First-principles data

formula & system & method & remark & vacuum level at the polarization's positive face minus that at its negative face [eV] \\
\hline
free-standing (111) slab of polar orthorhombic (Pca21) Hf0.5Zr0.5O2 with 5 cation layers & polar axis c, Hf and Zr in alternate planes, with 4 H2O taken up on each face and 1 × (H⁺ taken off on the positive face and H⁺ added on the negative face) per 45 Å² cell & PBEsol on r2SCAN+rVV10 geometries & not checked against measurements; some molecules are loosely bound and turn easily; sensitive to the arrangement of H & 0.64 \\
free-standing (101) slab of polar orthorhombic (Pca21) ZrO2 with 8 cation layers & polar axis c, with 1 HCl taken up on each face per 37 Å² cell, faces named by its polarization as cut & LDA on r2SCAN+rVV10 geometries & not checked against measurements; the film left that phase as it relaxed, and what it became depends on the search; sensitive to the arrangement of H & 0.81 \\
freestanding (111)-oriented film of cubic HfO2 (P-43m, 5 cation layers thick) & at -6% biaxial strain, bare, held to its symmetry & PBEsol on r2SCAN+rVV10 geometries & not checked against measurements; keeps its phase only while its symmetry is held & -0.31 \\
a free-standing (0001) film of 6 cation layers cut from wurtzite (P63mc) AlN & 2×2 cell, with 2 × (NH2⁻ added on the positive face and H⁺ added on the negative face) per 33 Å² cell & r2SCAN+rVV10 & not checked against measurements; unsure, as the film's gap is nearly or fully closed in r2SCAN+rVV10; sensitive to the arrangement of H & -3.63 \\